Crystal & Symmetry & Case & Functional & Remark & Result \\
\hline
YPS$_{4}$ & I4$_{1}$/acd, no. 142 & Mg$_{\mathrm{Y}}$ defect, Wyck. 8a, frac. coords. 0 0.25 0.38 & r²SCAN with HSE06 band edges & - & zero-phonon line (ZPL) for electron capture at q = 0 2.43 eV; reorganization energy for electron capture by the q = 0 defect 0.51 eV; avg. phonon energy (e⁻ capture at q = 0) 38 meV; classical CC-diagram barrier to nonradiative electron trapping by a defect of charge 0 1.78 eV; E$_{em}$ (radiative e⁻ capture, initial charge 0) 1.91 eV; emission FWHM at room temperature for electron capture in charge state 0 0.42 eV \\
IrF3 & R-3c & (10-11) surface, ending in half a plane of Ir over F, from the bulk band edges & HSE06 & - & E$_{vac}$ − E$_{CBM}$ 4.7 eV \\
cubic BAs & - & nearest-neighbor C$_{\mathrm{As}}$–C$_{\mathrm{As}}$ pair & HSE06 & - & binding energy E$_{b}$ (p-type limit, E$_{F}$ = E$_{v}$, > 0 is attractive) 0.03 eV; binding energy E$_{b}$ (E$_{F}$ = E$_{v}$ + E$_{g}$/2, > 0 is attractive) -0.73 eV; binding energy E$_{b}$ (n-type limit, E$_{F}$ = E$_{c}$, > 0 is attractive) -0.73 eV; binding energy E$_{b}$ (neutral defects, > 0 is attractive) 0.03 eV \\
AgZn2InTe4 & I-42m & Ag vacancy, in the growth that favours it most & r²SCAN+rVV10 with HSE06 band edges & - & formation energy at the VBM for charge state 0 0.75 eV; formation energy at the VBM for charge state -1 0.80 eV \\
BeZn$_{3}$S$_{4}$(100) slab & P$\bar{4}$3m, no. 215 & outermost layer a half layer of Zn, subsurface 2 S, from the bulk band edges & HSE06 & - & E$_{vac}$ − E$_{CBM}$ 2.2 eV \\
β-Sr$_{2}$SiO$_{4}$ & P2$_{1}$/c, no. 14 & Al$_{\mathrm{Si}}$ defect & r²SCAN with HSE06 band edges & - & emission FWHM at room temperature for electron capture in charge state 0 0.76 eV \\
AuK$_{5}$P$_{2}$ & P6$_{3}$/mmc, no. 194 & Sr$_{\mathrm{K}}$ defect, 4f site at (1/3, 2/3, 0.05), at the chemical potential limit minimizing the defect formation energy & r²SCAN+rVV10 with HSE06 band edges & - & formation energy at the VBM for charge state +1 -0.40 eV; formation energy at the VBM for charge state 0 0.78 eV \\
AsSF & P2$_{1}$/m, no. 11 & N$_{\mathrm{S}}$ defect & r²SCAN+rVV10 with HSE06 band edges & further charges may be stable & unpaired electron count at charge 0 1; unpaired electron count at charge -1 0.00 \\
Rb$_{2}$VO$_{8}$P$_{2}$(011) slab & P2$_{1}$2$_{1}$2$_{1}$, no. 19 & outermost layer O (out of 3 O), subsurface 2 O (out of 3 O) and RbO, from the bulk band edges & r²SCAN+U & - & E$_{vac}$ − E$_{CBM}$ 3.1 eV \\
ZnC$_{4}$N$_{2}$S$_{4}$O$_{8}$F$_{12}$(10$\bar{1}$) slab & P2$_{1}$/c, no. 14 & outermost layer F (out of OF), subsurface F (out of NF), C, F, O, SF, O, N (out of NF), CF, O (out of OF), F, O, S, Zn, S, O, F, OF, CF, NF, C, O, F, SF, O, O, SF, F, O, C, NF, CF, OF and F, from the bulk band edges & HSE06 & - & E$_{vac}$ − E$_{CBM}$ 1.4 eV \\
Co$_{5}$LaP$_{3}$(001) slab & Cmcm, no. 63 & outermost layer LaP, subsurface Co & r2SCAN & - & electron work function 2.7 eV \\
anatase TiO$_{2}$ & I4$_{1}$/amd, no. 141 & nearest-neighbor Y$_{\mathrm{Ti}}$–Al$_{\mathrm{Ti}}$ pair & HSE06 & - & binding energy E$_{b}$ (Al$_{\mathrm{Ti}}$ (q = -1) + Y$_{\mathrm{Ti}}$ (q = -1) ⇌ (Al$_{\mathrm{Ti}}$-Y$_{\mathrm{Ti}}$) (q = -2), > 0 is attractive) 0.03 eV \\